Computed values

PBEsol+D3 run on AgBP2S6, nanosheet, isotropic in-plane strain of +1.5% (remark: doubtful: it relaxed to a cell whose proportions differ from the given one's by over 8%) finished: electron affinity = 4.4 eV
PBE0@PBE run on MoO3, nanosheet, isotropic in-plane strain of +0.75% finished: electron affinity = 6.0 eV
HSEsol run on Ge2PBr, sheet finished: electron affinity = 4.1 eV
DFT-LDA run on PbSn3O4, nanosheet, +2.4% uniaxial strain along the shortest lattice vector (remark: doubtful) finished: electron affinity = 2.5 eV